Calculated properties

Compound & Space group & Functional & Average volume per atom [Å³ per atom] \\
\hline
Cs3NbCl7 & P4/mbm & r2SCAN+rVV10 & 32.6 \\
Ir₄Pt₂Rh₃ & C2/m & r²SCAN & 14.3 \\
V4Mo2Cr3 & P-3m1 & r²SCAN & 13.5 \\
Bi₄La₂Mg & P4̄m2 & r2SCAN+rVV10 & 32.6 \\